NiAu in C2/m, -1% biaxial strain in the (100) plane by DFT (PBE) => magnetic moment 0.2 μB/atom
MnFeCo2Pt2Ni2 in P4/mmm, +2.4% biaxial strain in the (001) plane, other dimensions held by DFT (PBE) => magnetic moment 1.4 μB/atom
Fe2PtNi5 in P4/mmm by revPBE => magnetic moment 1.2 μB/atom
B2 TiCu in Pm-3m, started as CsCl type by DFT (PBE) => magnetic moment 0.4 μB/atom
ordered FeGa0.5Al0.5 in P4/mmm by DFT (PBE) => magnetic moment 0.4 μB/atom
CsRbMnF6 in F-43m by PBE0 => magnetic moment 0.3 μB/atom
Bi2CrMnO6 in C2/c by DFT (r2SCAN) => magnetic moment 0.7 μB/atom
Pb2FeBiO6 in P4/mmm, on the lattice of Pb2FeNbO6 by RPBE => magnetic moment 0.4 μB/atom